Calculated properties

Li at the Al position in Pd2Al (space group Pnma, no. 62) (1 in 8) was studied in PBEsol, where its unit-cell parameter a equals 5.364 Å, its b equals 4.056 Å, its lattice constant c equals 7.742 Å, its mean distance between the dopant and its 10 nearest neighbours equals 2.651 Å and its volume change per atom equals -0.686 %.

F at the O position in Bi3Se3O (space group P6_3/m, no. 176) (1 in 4) was studied in r2SCAN, where its unit-cell parameter a equals 8.687 Å, its lattice constant c equals 6.123 Å, its mean distance between the dopant and its 3 nearest neighbours equals 2.437 Å and its volume change per atom equals 0.084 %.

Gd at the vanadium position in D022 VAl3 (space group I4/mmm, no. 139) (1 in 9) was studied in PBEsol, where its unit-cell parameter a equals 3.776 Å, its lattice constant c equals 8.376 Å, its mean distance between the dopant and its 12 nearest neighbours equals 2.850 Å and its volume change per atom equals 3.624 %.

Within r2SCAN, MnCoPd6 (space group P4/mmm, no. 123) is found to have a unit-cell parameter a of 3.856 Å and a lattice constant c of 7.811 Å.